DFT results

HSE06 hybrid DFT run on beta-AgBiSe2, Bi_Ag (remark: further charges may be stable) finished: ε(+/2+) − Ev = 0.72 eV, Ec − ε(+/2+) = 0.00 eV, ε(0/+) − Ev = 0.72 eV, Ec − ε(0/+) = 0.00 eV
r2SCAN meta-GGA run on CaZn2Al2(112) surface (I4/mmm), outermost layer Zn, subsurface CaAl2 finished: scalar surface stress ½ Tr f (positive if tensile) = 0.7 N/m
r2SCAN+rVV10 run on GaOF (Pmmn) finished: center-to-center distance between adjacent layers in the bulk = 5.65 Å, nearest atom-pair distance across the interlayer gap = 2.81 Å
r2SCAN meta-GGA run on Zr2TiC3(10-11) surface (P-3m1), outermost layer C, subsurface Ti finished: vacuum work function = 4.79 eV
r2SCAN meta-GGA run on Ti13S24(113) surface (P-1), outermost layer TiS3 (out of Ti6S12), subsurface Ti6S10 (out of Ti7S12) and Ti6S12 and, on the other side, outermost layer TiS2 (out of Ti7S12), subsurface Ti5S9 (out of Ti6S12) and Ti7S12 finished: mean surface excess energy per unit area = 0.72 J m-2, average tensile surface stress (τ11 + τ22)/2 = 0.0 N/m
r2SCAN with HSE06 band edges run on Zn4Se3S (R3m), V_Zn, under growth conditions most conducive to the defect, on the 3a site at (0, 0, 0.25) finished: defect formation energy at mid-gap = 0.96 eV
r2SCAN with HSE06 band edges run on Ba2MgB6O12 (R-3), Si_B, at the chemical potential limit most favorable to the defect finished: defect formation energy at mid-gap = 2.15 eV
r2SCAN meta-GGA run on ZrIrxMn1−xGe (x = 0.25) (Pnma), disordered solid solution finished: site-averaged size of the atomic-sphere spin moment on zirconium = 0.14 μ_B, site-averaged size of the atomic-sphere spin moment on manganese = 3.43 μ_B, site-averaged size of the atomic-sphere spin moment on iridium = 0.06 μ_B
r2SCAN meta-GGA run on SrIr (Cmcm), (110) surface, ending in Sr over Ir finished: vacuum work function = 2.24 eV
r2SCAN+U run on Ag3CrF7 (Cm) finished: magnetic moment = 0.18 μB/atom
r2SCAN with HSE06 band edges run on Bi2O3 (P21/c), Sn on Bi's site, site 4e at 0.21 0.59 0.07, in the growth that favours it most finished: ΔEf(q = +1) with the Fermi energy at the VBM = 0.14 eV, ΔEf(q = 0) with the Fermi energy at the VBM = 1.90 eV, ΔEf(q = -1) with the Fermi energy at the VBM = 3.33 eV
r2SCAN meta-GGA run on Tm2O3 (Ia-3), (201) surface, ending in O (out of TmO2) over Tm, TmO (out of TmO2) and 2 O finished: vertical relaxation of surface oxygen (negative towards the centre of the slab) = -0.05 Å
r2SCAN+rVV10 run on MnGeTe4 (P2/m) finished: single-layer total magnetization = 2.67 μB per formula unit, layer thickness d (between outermost atomic centres) = 3.26 Å, center-to-center distance between adjacent layers in the bulk = 6.29 Å, nearest atom-pair distance across the interlayer gap = 3.68 Å
r2SCAN meta-GGA run on PrPdZn(0001) surface (P-62m), outermost layer Pd2Zn3, subsurface Pr3Pd finished: vacuum work function = 4.00 eV
r2SCAN meta-GGA run on Ba3SrMo4O16 (P1), (001) surface, ending in Ba over O and O, from the bulk band edges finished: ionisation energy = 5.80 eV
RPA+ on r2SCAN's orbitals run on 3C-SiC, migration of the titanium interstitial, q=+4 (remark: this method missed its lab check) finished: migration energy for three-dimensional diffusion = 3.63 eV